At the vdW-DF2 level, TlMgAlCl6 (space group P312) shows a theoretical smallest direct gap of 4.225 eV.
According to GGA-PBEsol, Li4KCsAsP (space group Pmm2) has a theoretical smallest direct gap of 0.732 eV.
At the evGW0@r²SCAN level, SnSi3 (tin silicide) (space group P-4m2) (+1.5% uniaxial strain along [100]) shows a theoretical smallest direct gap of 0.871 eV.
At the GGA-PBEsol level, Pb2CdSnSe4 (space group R3m) (+1.6% uniaxial strain along [0001], other dimensions held) shows a theoretical smallest direct gap of 0.196 eV.
At the revPBE0 level, Mg3BN3 (space group P4/mmm) (+1% biaxial strain in the (001) plane) shows a theoretical smallest direct gap of 2.160 eV.
At the HSE level, SnGe2Si2 (space group R3m) shows a theoretical smallest direct gap of 0.496 eV.
According to DD-r²SCANH+SOC, Sc2PbZrO6 (scandium lead zirconium oxide) (space group R3) has a theoretical smallest direct gap of 4.659 eV.
At the HLE17 level, RbGeH3 (space group R3m) (on the lattice of CsGeH3) shows a theoretical smallest direct gap of 2.959 eV.